Computed values

compound & system & method & remark & result \\
\hline
a Ge dangling bond (backed by three Ge) near the interface of SiO2 on Ge(001) & 0.7 Å into the Ge from interface 1, total charge 0, reaction: Ge• + HCl → Ge-Cl + H & r²SCAN & one path at one site in one model; the released atom ends up bonded, not free; an end point may not be fully relaxed; not checked against measurements & E_FS relative to neutral DB + HCl(g) 0.25 eV \\
4H-SiC (P63mc) with Zn on 6.25% of the Si sites (3.0×10²¹ cm⁻³) & periodic array of neutral dopants, site beside 4 C (hexagonal), at the undoped r2SCAN lattice, site symmetry 3m, no spin-orbit coupling & HSE06 on r2SCAN geometries & not checked against measurements; another form is close in energy, and other methods may prefer it; its carriers are neither clearly free nor bound; the valence band edge is ill-defined & doping-induced shift of the lowest level of the split valence band edge (majority spin) -0.238 eV; spectral weight of the lowest component of the split valence band maximum in the majority-spin channel 62 %; ΔE_VBM (doped − undoped, 2nd-lowest sublevel, maj. spin) 1.074 eV; spectral weight of the second-lowest VBM-derived level (majority spin) 30 % \\
bare W2N(001) crystallizing in the tetragonal β-Mo2N type & ordered monolayer of the amine C8H19N (R-NH2 → RNH2*, R = octyl), grafting density 3.64 molecules/nm², 2 per simulation cell & optB88-vdW on rev-vdW-DF2 geometries & not checked against measurements; the uncoated surface has a lower, rebuilt form & reaction energy per molecule relative to the uncoated surface and gas-phase molecules (negative = favorable) -2.24 eV \\
o-Hf0.5Zr0.5O2 (Pca2₁, polar) with 1.56% of O sites vacant and uncompensated & (111) layer under equibiaxial strain of +2%, one Hf16Zr16O63 special quasi-random cell, domain-wall-free switching with interchange of spacer and polar sublayers & GGA-PBEsol & not checked against measurements; another path to the same state is lower & ΔE_sw (switching barrier) 79.6 meV per formula unit \\